Computed values

LAK with a full core hole on r²SCAN geometries predicts that an O atom (neighbours Ga at 1.86 Å (which has 4 O), Ga at 1.88 Å (4 O), Zn at 2.05 Å (5 O)) in InGaZnO4 in the amorphous phase (melt-quench model no. 1, without defects, 1 eV smearing, energy calibration from the experimental ZnO peak position) (remark: such values missed their lab check; a learned potential made the glass) has an O K-edge absorption onset at a cross section of 0.25 Mb of 532.11 eV, an E_centroid (O K-edge XAS, 528–548 eV) of 538.60 eV, a position of the 1st of 2 absorption peaks at the O K edge of 534.6 eV and an O K-edge photoabsorption peak location (no. 2 of 2) of 538.5 eV.